Crystal & Case & Theory & Remark & Result \\
\hline
O_i defect in amorphous In-Ga-Zn oxide, cation ratio In:Ga:Zn = 4:1:1 & site that at defect charge 0 hosts a peroxo group, with three O–In bonds of 2.22, 2.30 and 2.30 Å from one O and two of 2.16 and 2.17 Å from the other & HISS & a learned potential made the glass; not checked against measurements, and a related check on crystals missed; a single hole may be bound too weakly; one site in one model; includes a lasting rearrangement of the glass & effective two-electron correlation energy (U_eff) -1.02 eV \\
a-Hf$_{0.5}$Zr$_{0.5}$O$_{2}$/a-SiO$_{2}$ interface with a nearby oxygen vacancy & at a depth of 0.3 Å in amorphous Hf$_{0.5}$Zr$_{0.5}$O$_{2}$ from interface 1, with 1 Si and 1 Zr nearest neighbors & HISS & one site in one model; a lower structure may be missing; the same calculation in HSE06 missed its lab check & defect effective U parameter centered on charge state +1 -1.59 eV \\
peroxide O-O bond arising from self-trapping of holes (net charge +2) in amorphous In-Ga-Zn-O with [In]:[Ga]:[Zn] = 2:1:2 & on atoms within a few Å of an O site at the top of the valence band, originally bonded to Zn at 1.91 Å, Zn at 1.95 Å, In at 2.04 Å, Zn at 2.22 Å & r²SCAN & a learned potential made the glass; not checked against measurements, and a related check on crystals missed; a single hole may be bound too weakly; one site in one model; the holes would rather be in the valence band & effective two-electron correlation energy (U_eff) 0.28 eV \\
interstitial O$_{2}$ molecule in a-InGaO with In:Ga = 1:1 & averaged over sites neighbouring voids & r²SCAN & a learned potential made the glass; not checked against measurements, and a related check on crystals missed & effective two-electron correlation energy (U_eff) 0.15 eV \\
interstitial H near the interface of Al2O3 on Al0.25Ga0.75N(0001) & 1.2 Å into the amorphous Al2O3 from interface 1, the Ga face, (0001), of Al0.25Ga0.75N against Al2O3, bonded to 1 O at charge +1, bonded to 1 Al at charge -1 & r²SCAN & one site in one model; the H stays a proton, with its electrons on the stack's own atoms; its depth differs with its charge; the same calculation in HSE06 missed its lab check & defect effective U parameter centered on charge state 0 -1.00 eV \\
(O$_{2}$)_i in a-InGaZnO$_{4}$ & at the edge of a void, where it stays an S = 1 O$_{2}$ molecule at net charge 0, neither O attached to a metal atom & HSE06 (relaxed in HSE06) & a learned potential made the glass; not checked against measurements, and a related check on crystals missed; one site in one model & effective two-electron correlation energy (U_eff) 0.92 eV \\
H interstitial near the interface of SiO$_{2}$ and Si$_{0.5}$Ge$_{0.5}$(001) strained to Si & 1.8 Å from interface 1 in a-SiO$_{2}$, bonded to 1 Si for q = +1 and to 1 Si for q = -1 & HISS & one site in one model; the same calculation in HSE06 missed its lab check & defect effective U parameter centered on charge state 0 0.79 eV \\
V_O near the HfO$_{2}$/Si(001) interface & in a-HfO$_{2}$ at a distance of 2.7 Å from interface 1, where the upper Si(001) surface meets HfO$_{2}$, at a position bonded to 3 Hf & TASK & one site in one model; a nearby site is lower; a lower state of another sort isn't counted; not converged with the cell's size; a lower structure may be missing; the same calculation in HSE06 missed its lab check & defect effective U parameter centered on charge state +1 -0.31 eV \\
Si dangling bond back-bonded to one Ge, one O and one Si near the interface of HfO$_{2}$/SiO$_{2}$ on Si$_{0.5}$Ge$_{0.5}$(001) pseudomorphically strained to Si & interface 4: lower (001) face of Si$_{0.5}$Ge$_{0.5}$ abutting SiO$_{2}$, 0.4 Å into Si$_{0.5}$Ge$_{0.5}$ & r²SCAN & one site in one model; the same calculation in HSE06 failed its lab check on Si and SiC & defect effective U parameter centered on charge state 0 0.70 eV \\
V_Si near the SiO$_{2}$/Si$_{0.75}$Ge$_{0.25}$(001) interface (Si$_{0.75}$Ge$_{0.25}$ pseudomorphic to Si) & z = 4.8 Å into Si$_{0.75}$Ge$_{0.25}$, with z = 0 at interface 2, site surrounded by 1 Ge and 3 Si nearest neighbours & HSE06 & one site in one model; a nearby site is lower; a lower state of another sort isn't counted; this method missed its lab check & defect effective U parameter centered on charge state 0 0.68 eV \\
peroxy linkage formed by self-trapped holes (charge state +2) in an amorphous oxide of In and Zn in the atomic ratio 1:2 & on atoms within a few Å of an O site at the top of the valence band, originally bonded to Zn at 1.91 Å, Zn at 2.00 Å, In at 2.11 Å, Zn at 2.40 Å & HSE06 & a learned potential made the glass; not checked against measurements, and a related check on crystals missed; a single hole may be bound too weakly; one site in one model & effective two-electron correlation energy (U_eff) -0.55 eV \\
O vacancy near the interface of SiO$_{2}$ on 4H-SiC, polar (0001)/(000-1) faces & 4H-SiC(000$\bar{1}$)/a-SiO$_{2}$, C face, interface 2, 5.3 Å into a-SiO$_{2}$, site coordinated by 2 Si & r²SCAN & one site in one model; the same calculation in HSE06 missed its lab check & defect effective U parameter centered on charge state +1 -1.16 eV \\
N_O defect in a-In-Ga-Zn-O with a cation ratio of In:Ga:Zn = 10:1:1 & oxygen site, original nearest neighbors: Zn 2.03 Å, In 2.13 Å, In 2.16 Å, In 2.37 Å & HSE06 (relaxed in HSE06) & a learned potential made the glass; not checked against measurements, and a related check on crystals missed; one site in one model; includes a lasting rearrangement of the glass & effective two-electron correlation energy (U_eff) -0.43 eV \\
interstitial O$_{2}$ molecule in amorphous In-Ga-Zn oxide (In:Ga:Zn = 1:1:4) & at a void-edge site hosting molecular O$_{2}$ (S = 1) at q = 0, one O coordinated to Zn at 2.38 Å and the other to no metal & r²SCAN & a learned potential made the glass; not checked against measurements, and a related check on crystals missed; one site in one model & effective two-electron correlation energy (U_eff) 0.35 eV \\
a-Al$_{2}$O$_{3}$/a-InGa$_{3}$Zn$_{2}$O$_{8}$ interface with a nearby oxygen vacancy & at a depth of 2.4 Å in amorphous InGa$_{3}$Zn$_{2}$O$_{8}$ from interface 1, with 2 Ga and 2 Zn nearest neighbors & r²SCAN & one site in one model; includes a wider rearrangement of the stack; not converged with the cell's size; a lower structure may be missing; the same calculation in HSE06 missed its lab check & defect effective U parameter centered on charge state +1 -0.52 eV \\
a Si dangling bond (backed by two N and one O) near the interface of Si2N2O on Si(001) & 3.4 Å into the amorphous Si2N2O from interface 2 & HISS & one site in one model; the same calculation in HSE06 missed its lab check & defect effective U parameter centered on charge state 0 -0.13 eV \\
a-HfO$_{2}$/a-InGa$_{3}$Zn$_{2}$O$_{8}$ interface with a nearby oxygen vacancy & at a depth of 2.0 Å in amorphous HfO$_{2}$ from interface 1, with 3 Hf and 1 Zn nearest neighbors & TASK & one site in one model; includes a wider rearrangement of the stack; a charge may be bound only by the small cell; a lower structure may be missing; the same calculation in HSE06 missed its lab check & defect effective U parameter centered on charge state +1 -1.39 eV \\
interstitial H near the interface of pseudomorphic Si0.5Ge0.5 on Si(001) & 7.4 Å into the Si0.5Ge0.5 from interface 1, bonded to 1 Ge + 1 Si at charge +1, bonded to 1 Si at charge -1 & r²SCAN & one site in one model; the same calculation in HSE06 missed its lab check & defect effective U parameter centered on charge state 0 -0.44 eV \\
interstitial O$_{2}$ molecule in amorphous In-Ga-Zn oxide (In:Ga:Zn = 1:2:1) & void-adjacent site, q = 0 geometry: triplet O$_{2}$, d(O–Zn) = 2.37 Å, no metal bond on the second O & DD-PBE0 & a learned potential made the glass; not checked against measurements, and a related check on crystals missed; one site in one model; includes a lasting rearrangement of the glass & effective two-electron correlation energy (U_eff) 0.08 eV \\
interstitial O$_{2}$ molecule in a-InGaO with In:Ga = 3:1 & void-adjacent site, q = 0 geometry: triplet O$_{2}$, d(O–In) = 2.64 Å, no metal bond on the second O & HISS & a learned potential made the glass; not checked against measurements, and a related check on crystals missed; one site in one model & effective two-electron correlation energy (U_eff) 0.47 eV \\
peroxy linkage formed by self-trapped holes (charge state +2) in an amorphous oxide of In and Zn in the atomic ratio 1:5 & on atoms up to a few Å from an O site at the VB top, whose original bonds to Zn measured 1.93, 1.94, 1.97 and 2.49 Å & HSE06 (relaxed in HSE06) & a learned potential made the glass; not checked against measurements, and a related check on crystals missed; one site in one model & effective two-electron correlation energy (U_eff) -0.42 eV \\
peroxide O-O bond arising from self-trapping of holes (net charge +2) in amorphous In-Ga-Zn-O with [In]:[Ga]:[Zn] = 1:4:1 & on atoms within a few angstroms of one oxygen site at the valence band top, originally bonded to gallium at 1.82 and 1.91 Å and indium at 2.10 Å & HSE06 (relaxed in HSE06) & a learned potential made the glass; not checked against measurements, and a related check on crystals missed; one site in one model; includes a lasting rearrangement of the glass & effective two-electron correlation energy (U_eff) -0.97 eV \\
N dopant at the O site of amorphous Ga-Zn-O with cation ratio Ga:Zn = 5:1 & O site originally coordinated by two Ga at 1.84 and 1.86 Å and one Zn at 2.03 Å & r²SCAN & a learned potential made the glass; not checked against measurements, and a related check on crystals missed; a single hole may be bound too weakly; one site in one model & effective two-electron correlation energy (U_eff) 0.41 eV \\
a-ZrO$_{2}$/a-Al$_{2}$O$_{3}$ interface with a nearby oxygen vacancy & interface 2, depth 4.1 Å into a-ZrO$_{2}$, 3 zirconium neighbors & TASK & one site in one model; not converged with the cell's size; a lower structure may be missing; the same calculation in HSE06 missed its lab check & defect effective U parameter centered on charge state +1 0.23 eV \\
interstitial H near the interface of monoclinic HfO2(001) on amorphous SiO2 & 4.7 Å into the monoclinic HfO2 from interface 1, bonded to 1 O at charge +1, bonded to 3 Hf at charge -1 & TASK & one site in one model; the H stays a proton, with its electrons on the stack's own atoms; the same calculation in HSE06 missed its lab check & defect effective U parameter centered on charge state 0 -3.06 eV \\
near-interface O interstitial at Al$_{2}$O$_{3}$ on GaN(0001) & 3.1 Å into the amorphous Al2O3 from interface 1, the Ga face, (0001), of GaN against Al2O3, bonded to 2 Al + 1 O at charge 0, bonded to 3 Al at charge -2 & HSE06 & one site in one model; this method missed its lab check & defect effective U parameter centered on charge state -1 -0.50 eV \\
N dopant at the O site of amorphous In-Zn-O with cation ratio In:Zn = 2:1 & in place of an O atom that had three In nearest neighbors at 2.09, 2.09 and 2.12 Å & HSE06 & a learned potential made the glass; not checked against measurements, and a related check on crystals missed; a single hole may be bound too weakly; one site in one model; includes a lasting rearrangement of the glass & effective two-electron correlation energy (U_eff) -0.24 eV \\
N_O defect in a-In-Ga-Zn-O with a cation ratio of In:Ga:Zn = 3:1:2 & O site with Ga–O = 1.80 Å and In–O = 2.07, 2.24 Å before defect formation & HSE06 & a learned potential made the glass; not checked against measurements, and a related check on crystals missed; a single hole may be bound too weakly; one site in one model & effective two-electron correlation energy (U_eff) -0.39 eV \\
substitutional In on an Al site near the amorphous Al$_{2}$O$_{3}$/amorphous InGaZnO$_{4}$ interface & interface 1, depth 0.2 Å into a-InGaZnO$_{4}$, 5 oxygen neighbors & r²SCAN & one site in one model; the same calculation in HSE06 missed its lab check & defect effective U parameter centered on charge state +1 -0.31 eV \\
interstitial O in amorphous In-Ga-Zn oxide (In:Ga:Zn = 2:1:3) & at a site where it rests at charge 0 as a peroxide ion, with O bonded to Ga at 1.91 Å, In at 2.38 Å, and O bonded to Zn at 2.01 Å, Zn at 2.02 Å, Zn at 2.15 Å & HSE06 & a learned potential made the glass; not checked against measurements, and a related check on crystals missed; a single hole may be bound too weakly; one site in one model; includes a lasting rearrangement of the glass & effective two-electron correlation energy (U_eff) -1.21 eV \\
N dopant at the O site of amorphous Ga-Zn-O with cation ratio Ga:Zn = 2:1 & in place of an O atom that had three Ga nearest neighbors at 1.89, 1.93 and 1.96 Å & HISS & a learned potential made the glass; not checked against measurements, and a related check on crystals missed; a single hole may be bound too weakly; one site in one model; includes a lasting rearrangement of the glass & effective two-electron correlation energy (U_eff) -0.05 eV \\
near-interfacial S-vacancy defect in a stack of hexagonal BN on single-layer MoS$_{2}$ & 1.5 Å into monolayer MoS$_{2}$ from interface 2, site bonded to 3 Mo & HSE06+D3(BJ) & one site in one model; includes a wider rearrangement of the stack; not converged with the cell's size; a broken-symmetry spin state; this method missed its lab check & defect effective U parameter centered on charge state 0 1.42 eV; defect effective U parameter centered on charge state -1 0.72 eV \\